Formula  Symmetry  Case  Theory  Remark  Seebeck coefficient α for a doping density of 1e+18/cm³ at 900 K [uV/K]  Seebeck coefficient α for a doping density of 1e+19/cm³ at 900 K [uV/K]  Seebeck coefficient α for a doping density of 1e+20/cm³ at 900 K [uV/K]  Seebeck coefficient α for a doping density of 1e+21/cm³ at 900 K [uV/K]
trigonal BaGaGeH  P3m1, trigonal  p-type conduction  r2SCAN + spin-orbit coupling  The undoped crystal's own electrons and holes change the coefficient by 10 μV/K or more up to 10¹⁸ per cm³ at 600 K and up to 10¹⁹ at 900 K, and the second set's often at heavier doping and lower temperature too. Those values, of which some even have their sign reversed, hang on the gap, and on giving electrons and holes the same relaxation time. r2SCAN usually makes a gap too narrow. HSE06 gives these bands a gap of 0.81 eV  -109  389  262  136
monoclinic Ba3In2(PO4)4  P21/c, monoclinic  p-type conduction  HSE06 + spin-orbit coupling  The holes are so heavy that they may hop rather than move in bands, which the calculation assumes  821  622  424  227